formula; functional; calculated largest E_g near the Fermi energy [eV]; calculated electronic gap between occupied and empty levels [eV]; lab value
orthorhombic-II HfO₂; HSE06 hybrid DFT; 4.857; 4.857; HfO2 (phase not stated): band gap 5.65 eV (300 K)